Computed values

Q: What does LDA give for a 6-layer stack of InSe in AbbA BccB CaaC AbbA BccB CaaC stacking (stacking sequence read from the bottom up, capital letters denote anions) (remark: not checked against measurements)?
A: The vdW gap d$_{vdW}$ between layers 1 and 2 from the bottom (atomic plane to atomic plane) is 2.866 Å, the vdW gap d$_{vdW}$ between layers 2 and 3 from the bottom (atomic plane to atomic plane) is 2.865 Å, the vdW gap d$_{vdW}$ between layers 3 and 4 from the bottom (atomic plane to atomic plane) is 2.871 Å, the vdW gap d$_{vdW}$ between layers 4 and 5 from the bottom (atomic plane to atomic plane) is 2.866 Å and the vdW gap d$_{vdW}$ between layers 5 and 6 from the bottom (atomic plane to atomic plane) is 2.867 Å.

Q: What does r2SCAN+rVV10 give for clean TiN(100) with adsorbed SiF$_{4}$ (intact molecule, surface coverage 0.86 nm^-2) (remark: this method missed its lab check)?
A: The adsorption energy, defined as E(adsorbate/surface) − E(surface) − E(free adsorbate) is -1.81 eV.

Q: What does r2SCAN give for interstitial P in Mo (Im-3m) (most stable site, P next to 6 Mo)?
A: The P vibrational energy ħω (lowest of three modes, frozen host lattice) is 50 meV, the energy quantum of the second-highest of the three localised phosphorus vibrations with the host held fixed is 50 meV and the highest of the three localised-mode energies of phosphorus (frozen host) is 74 meV.

Task: estimate the ωB97M-V/SMD//B3LYP-D4 with no outer waters result for aqueous-phase [Ru(C$_{2}$H$_{3}$O$_{2}$)(H$_{2}$O)$_{5}$]+ (octahedral, singlet, ligand bound by 1 carboxyl O; ligand, in any protonation state: acetate).
Answer: Wiberg bond index between Ru and the carboxyl O of the ligand 0.37, lowest Ru–OH2 Wiberg bond index 0.26 and largest Ru–O(water) Wiberg bond index 0.30

Q: What does r2SCAN + SOC give for hexagonal BaCu (P6$_{3}$/mmc, no. 194) (relaxed using the r2SCAN functional) (remark: without dispersion, so weakly bound layers or chains may lie too far apart)?
A: The average Fermi velocity is 4.89 ×10⁵ m/s.

Task: estimate the binary-encounter-Bethe (BEB) theory on Hartree-Fock orbitals with an ωB97M-V threshold result for gaseous RuEt (name: ethylruthenium) (remark: not checked against measurements; Hartree-Fock's electronic state may differ from DFT's; a species has a lower, rearranged form).
Answer: total electron-impact ionization cross section at 50 eV 11.7 Å², total electron-impact ionization cross section at 70 eV 12.2 Å², total electron-impact ionization cross section at 100 eV 11.7 Å², total electron-impact ionization cross section at 200 eV 9.32 Å², total electron-impact ionization cross section at 500 eV 5.50 Å² and total electron-impact ionization cross section at 1000 eV 3.34 Å²

Q: What does PBEsol ΔSCF on r2SCAN+rVV10 geometries give for an N atom (in C8H22MoN4; bonded to 2 C and Mo) of reacted Mo(NMe2)4 (split into C8H22MoN4 (on W) and 2 × H (on W)) on clean W(110) (θ = 0.88 nm⁻²) (remark: its lab check passed, but had no case like this; other products may be lower; a charge-transfer final state, so the main line may lie higher)?
A: The BE(N 1s) relative to the Fermi edge with single-line experimental calibration is 397.47 eV.

Q: What does optB88-vdW//rev-vdW-DF2 give for the RhH(PF$_{3}$)$_{3}$* → RhH(PF$_{3}$)$_{2}$* + PF$_{3}$* reaction on silicon-terminated MnP-type RhSi(011) (axes b < a < c) (remark: the same calculation in rev-vdW-DF2 missed its lab check)?
A: The energy barrier for the surface reaction from the adsorbed initial state is 0.34 eV.

Task: estimate the r2SCAN+rVV10 result for H2 adsorbed on a full inhibitor layer of methanesulfonic acid (bound by MeSO3H + NH2* → CH3SO3* + NH3; 3.4 per nm²) on amorphous Si3N4 with 4.3 NH2 and 4.3 NH per nm² (1.16 nm² cell) (remark: one patch of a glass that a learned potential made; the slab has a lower form).
Answer: change in the surface-normal dipole moment per cell on adsorption, positive if its positive end is on the vacuum side 0.00 e Å, ΔE$_{ZPE}$ of adsorption 0.05 eV and harmonic entropy change of adsorption, ΔS$_{ads}$(250 °C, 1 bar) -69 J/(mol K)

Task: estimate the r2SCAN with semicore states result for an In atom (bonded to 5 O at 2.07 to 2.32 Å) (the lower in coupling of 2 such) in In-Ga-O in the amorphous phase (In:Ga at. ratio 3:1) (defect-free, melt-quenched sample 4) (remark: such values missed their lab check, which had only other elements; a learned potential made the glass).
Answer: ¹¹⁵In quadrupolar coupling constant C_Q -216 MHz

Task: estimate the HSE06+rVV10 on r2SCAN+rVV10 geometries result for one Co atom on a free-standing 1H-WSe$_{2}$ sheet with an O impurity on one Se site of the upper surface (adatom arriving from the upper side, at its relaxed position, 81-atom periodic layer).
Answer: absolute HOMO level on the vacuum scale, atom side -4.06 eV and lowest unoccupied level relative to vacuum on the atom side -3.59 eV

Task: estimate the r2SCAN+rVV10 result for one H2O molecule in a-TiO$_{2}$ (at rest in the deepest energy well of a single cell, centered 2.31 Å from the closest atom of the undisturbed matrix, with a closest contact of 1.58 Å between H and O) (remark: a learned potential made the glass; for the intact gas, which may also react with the glass).
Answer: rigid-host harmonic frequency ω of guest mode 7 (in descending order of frequency) 400 cm^-1, rigid-host harmonic frequency ω of guest mode 8 (in descending order of frequency) 300 cm^-1 and rigid-host harmonic frequency ω of guest mode 9 (in descending order of frequency) 250 cm^-1

Task: estimate the r2SCAN+rVV10 result for Lu-doped tetragonal (P42/nmc) ZrO$_{2}$ with Lu on 6.25% of cation sites and compensating vacancies on 1.56% of O sites (relaxed lattice parameters and positions (zero stress), one Zr$_{30}$Lu$_{2}$O$_{63}$ SQS, no configurational averaging).
Answer: effective coordination number of Lu 7.6, average length of bonds to Lu 2.282 Å, effective coordination number of Zr 6.8, average length of bonds to Zr 2.158 Å, effective coordination number of O 3.5 and average length of bonds to O 2.165 Å

Task: estimate the PBE0-D3(BJ) on r2SCAN+rVV10 geometries result for the reaction Si-C + H2 → Si-H + H-C of one molecule with one Si-C bond in Si$_{28}$B$_{24}$N$_{54}$C$_{8}$H$_{10}$ model of amorphous SiBCN with 8 at.% hydrogen (lowest value found among bonds of this type) (remark: barely checked against measurements; the glass is a bond-switching model; this glass's gap and easiest reactions may be those of defects; probably about 0.2 eV too low, to judge by coupled cluster on molecules; the attacked bond doesn't fully break).
Answer: reaction barrier measured from the free molecule and the empty glass 0.79 eV

Task: estimate the LDA + Kubo-Greenwood on PBEsol geometries result for randomly placed Cl atoms on N sites in cubic zirconium(III) nitride (ZrN) (Fm$\bar{3}$m, no. 225) (mean over directions with stationary atoms, defect-to-lattice-site ratio 5.8:100, or 12% of the nitrogen positions) (remark: not checked against measurements).
Answer: ρ$_{res}$ 33.9 μΩ cm and residual electrical resistivity normalized by defect concentration 5.9 μΩ cm per % of sites

Task: estimate the r2SCAN+rVV10 result for a parallel bilayer of MoSi2N4 sliding from AbBcBbA BcCaCcB to AbBcBbA CaAbAaC stacking (stacking sequence read from the bottom up, capital letters denote anions) (remark: not checked against measurements).
Answer: shear DW energy (FK model) 1.647 eV/nm, tensile domain-wall energy per unit length in the FK model 2.762 eV/nm and domain wall (DW) width (tensile type, Frenkel-Kontorova estimate) 12.07 nm